When bixbyite-type Bi2O3 is calculated with r2SCAN, the net magnetic moment μ is 0.00 μB/atom.
When Zr2Mo3Al (P63/mmc) (spin-orbit: if heavy) is calculated with r2SCAN, the phonon-limited resistivity at room temperature along the most conductive direction (r2SCAN, with any spin-orbit correction) is 26.11 uOhm cm, the ratio of worst-direction to best-direction resistivity in r2SCAN, after any SOC correction is 1.69, the phonon-limited resistivity at 77 K from the Ziman formula (r2SCAN, including any spin-orbit correction) is 4.34 uOhm cm, the temperature coefficient of the phonon-limited resistivity at room temperature (r2SCAN, with any spin-orbit correction) is 0.366 % per K, the Drude relaxation time at room temperature (r2SCAN, with any spin-orbit correction) is 7.6 fs and the unscreened free-carrier plasma energy (r2SCAN meta-GGA, any SOC correction included) is 4.61 eV.
When V5P3N (P6_3/mcm, #193) is calculated with r2SCAN, the compression modulus is 198 GPa.
We ran HSE06+D3 on MgSb2I2 (R3m, #160) and found that its cell volume per atom is 32.6 Å³ per atom.